Calculations on the initial uptake of bis(cyclopentadienyl)cobalt after the inhibitor (dimethylamino)trimethylsilane (100 Pa; a full layer wherever it stays) on clean Co(0001) vs. amorphous SiO2 with 4.1 OH/nm² (precursor at 10 Pa) with transition-state theory on optB88-vdW//r2SCAN+rVV10 (no better than guessing on published processes) (remark: r2SCAN+rVV10 missed its lab check on sticking probabilities; first steps on ideal surfaces, not a film's selectivity; one patch of a glass that a learned potential made; the slab has a lower form; this approach missed its lab check on selectivity; uptake on Co(0001) may be too high; uptake on SiO2 is rough) yield a log10 of the ratio of the uptake rate on Co(0001) to that on SiO2 at 150 °C of 30.9 and a log10 of the ratio of the uptake rate on Co(0001) to that on SiO2 at 250 °C of 26.1.